Simulation summary

- cubic TiIrBi [F-43m, No. 216]: r2SCAN+D4 conduction-band density of states effective mass 0.60 m₀, smallest splitting between the lowest and next conduction bands near the conduction band minimum 0.39 eV, m*e along the lightest axis 0.53 m₀, maximum directional electron effective mass 0.53 m₀, vertical energy gap from the conduction band edge to the next band up 1.11 eV, hole DOS mass 2.75 m₀
- rhombohedral KCuH2 [R-3m, No. 166]: r2SCAN+rVV10 D_calc 2.21 g/cm³, ΔE vs. competing phases 192 meV/atom, cohesive energy Ec 2.44 eV atom⁻¹
- hexagonal BaSrMg4 [P63mc, No. 186], wavelength: 633, thickness: 10: GGA-PBE minimum plasma energy over polarizations 2.49 eV, reflectivity at 633 nm 64 %, −ε1/ε2 at 633 nm 0.84, L* value 84, a* -1, b* 1
- tetragonal SrCaTl6 [P4/mmm, No. 123]: GGA-PBEsol mean linear thermal expansion coefficient at 300 K (full QHA, PBEsol) 40.6 ppm/°C, fraction of the positive thermal expansion canceled by negative-Grüneisen modes at 300 K (PBEsol) 0.0 %, isentropic temperature-pressure coefficient (PBEsol, 300 K) 18.1 K/GPa
- orthorhombic LiAlF4 [Cccm, No. 66]: PBE0 magnetic moment per atom 0.00 μB/atom
- monoclinic AcSeBr [P21/c, No. 14]: r2SCAN meta-GGA formation enthalpy -2.38 eV atom⁻¹
- LaCd2Si2 [I4/mmm]: r2SCAN meta-GGA magnetic moment per atom 0.00 μB/atom
- Ba8Hf7TiO24 [P4mm]: r2SCAN meta-GGA ε∞ 4.44, lowest zone-centre optical mode frequency 72 1/cm, highest phonon frequency at Γ with the non-analytical term correction 792 1/cm, mean wavenumber of the polar vibrational modes 146 1/cm